{"compound": "Mo2Bi3SbO12", "space_group": "P1, triclinic", "method": "DFT (r2SCAN)", "lattice thermal conductivity along a at 300 K by the Boltzmann equation in r2SCAN [W/(m K)]": 1.62, "lattice thermal conductivity along b at 300 K by the Boltzmann equation in r2SCAN [W/(m K)]": 1.74, "lattice thermal conductivity along c at 300 K by the Boltzmann equation in r2SCAN [W/(m K)]": 1.19, "free path beyond which half of the heat is carried at 300 K by the Boltzmann equation in r2SCAN [nm]": 2.2, "mean lattice thermal conductivity with one isotope of each element at 300 K by the Boltzmann equation in r2SCAN [W/(m K)]": 1.48, "share of the heat-carrying phonons' scattering that is by four-phonon collisions at 300 K by the Boltzmann equation in r2SCAN [%]": 16.7}
{"compound": "IrY6O12", "space_group": "R-3, rhombohedral", "method": "DFT (r2SCAN)", "remark": "without scattering by spins", "lattice thermal conductivity along a at 300 K by the Boltzmann equation in r2SCAN [W/(m K)]": 5.06, "lattice thermal conductivity along b at 300 K by the Boltzmann equation in r2SCAN [W/(m K)]": 5.06, "lattice thermal conductivity along c at 300 K by the Boltzmann equation in r2SCAN [W/(m K)]": 6.36, "mean lattice thermal conductivity with one isotope of each element at 300 K by the Boltzmann equation in r2SCAN [W/(m K)]": 5.49, "lattice thermal conductivity in its best direction at 300 K by the Boltzmann equation in r2SCAN [W/(m K)]": 6.36}
{"compound": "(11-1) LaCO surface", "space_group": "C2/m, monoclinic", "method": "r²SCAN+rVV10", "ionization potential [eV]": 5.6}
{"compound": "Ga7PdCa2", "space_group": "P-4m2, tetragonal", "method": "DFT (PBEsol)", "density [g/cm³]": 5.91, "energy above competing phases [meV/atom]": 32, "states at Fermi level [per eV per atom]": 0.31}
{"compound": "NiAs-type aluminum phosphide", "method": "hybrid DFT (HSE06)", "volume [Å³/atom]": 16}
{"compound": "ordered Zr0.75Ti0.25O2", "space_group": "Fmm2, orthorhombic", "system": "nonmagnetic calculation", "method": "hybrid DFT (HSE06)", "volume [Å³/atom]": 11}
{"compound": "terbium oxyselenide (Tb2O2Se)", "space_group": "P-3m1, trigonal", "method": "DFT (r2SCAN)", "remark": "4f levels left out", "calculated band gap [eV]": 2.5}
{"compound": "PtY2", "space_group": "Pnma, orthorhombic", "method": "DFT (r2SCAN)", "shear modulus [GPa]": 25, "Young's modulus [GPa]": 66}
{"compound": "Os2LuSi2", "space_group": "I4/mmm, tetragonal", "method": "r²SCAN, quasi-harmonic to first order", "mean linear thermal expansion at 300 K by r2SCAN [10⁻⁶/K]": 6.5, "mean linear thermal expansion from 300 to 1000 K by r2SCAN [10⁻⁶/K]": 7.0, "mean Grüneisen parameter at 300 K by r2SCAN": 1.58, "thermal pressure coefficient at 300 K by r2SCAN [MPa/K]": 3.61}
{"compound": "Ru2FeTa3", "space_group": "Cmmm, orthorhombic", "method": "DFT (r2SCAN)", "volume [Å³/atom]": 15}
{"compound": "Zn2InPN4", "space_group": "Pmn21", "method": "DFT (r2SCAN)", "lattice thermal conductivity along a at 300 K by the Boltzmann equation in r2SCAN [W/(m K)]": 31.44, "lattice thermal conductivity along b at 300 K by the Boltzmann equation in r2SCAN [W/(m K)]": 23.62, "lattice thermal conductivity along c at 300 K by the Boltzmann equation in r2SCAN [W/(m K)]": 31.38, "free path beyond which half of the heat is carried at 300 K by the Boltzmann equation in r2SCAN [nm]": 367.5, "mean lattice thermal conductivity with one isotope of each element at 300 K by the Boltzmann equation in r2SCAN [W/(m K)]": 29.58, "share of the heat-carrying phonons' scattering that is by four-phonon collisions at 300 K by the Boltzmann equation in r2SCAN [%]": 3.7}
{"compound": "Nb2RuAl3", "space_group": "P63/mmc", "method": "phonons alone in r²SCAN, at 300 K", "mean free path of electrons at 300 K in r2SCAN [nm]": 3.6}
{"compound": "AlTiGe", "space_group": "Cmcm, orthorhombic", "method": "DFT (r2SCAN)", "magnetic moment [μB/atom]": 0.0}
{"compound": "VCa2O3", "space_group": "C2/m, monoclinic", "system": "temperature: 300", "method": "Boltzmann equation in r²SCAN+U", "remark": "without scattering by spins", "mean lattice thermal conductivity in r2SCAN+U at 300 K [W/(m K)]": 20.59, "lattice thermal conductivity in its worst direction at 300 K by the Boltzmann equation in r2SCAN+U [W/(m K)]": 19.71, "ratio of the best direction's lattice thermal conductivity to the worst's at 300 K by the Boltzmann equation in r2SCAN+U": 1.12}
{"compound": "BaCd", "space_group": "Cmcm", "system": "(010) surface", "method": "r²SCAN+rVV10", "work function [eV]": 2.4}
{"compound": "FeCo5", "space_group": "Cmmm", "method": "DFT (r2SCAN)", "largest atomic moment [μB]": 2.95, "magnetisation [T]": 2.10, "size of the spin polarisation at Fermi level [%]": 55, "lead of parallel spins over the best other order [meV per magnetic atom]": 153}